Within HISS + one-dimensional multiphonon theory with HSE06 coupling, the La_Hf-C_O associate in monoclinic HfO2 (#14) (at the O site with 3 Hf neighbors (average distance 2.08 Å), spin moment 1 μB in the +2 charge state and 2 μB in the +1 charge state, with the +1 charge state in a metastable structure) (remark: it has rearranged away from the named sites; one charge is never the lowest (negative U); other routes probably dominate; such values missed their lab check badly, and real capture can be far faster) is found to have a direct multiphonon electron capture cross-section at 300 K, charge state +2 of 1.5e-15 cm².
The Vac_In-Sn_Ga associate in InGaZnO4 (#10) (cations ordered, In site, first shell of 6 O with mean distance 2.19 Å, m_tot = 2 μB at q = 0 and 1 μB at q = -1) was studied in HISS + one-dimensional multiphonon theory with HSE06 coupling (remark: one charge is never the lowest (negative U); the same atoms are lower as another defect; from an extrapolated curve; near or past the s-wave limit, so it only shows fast capture; such values missed their lab check badly, and real capture can be far faster), where its direct multiphonon hole capture cross-section at 300 K, charge state -1 equals 5.7e-14 cm².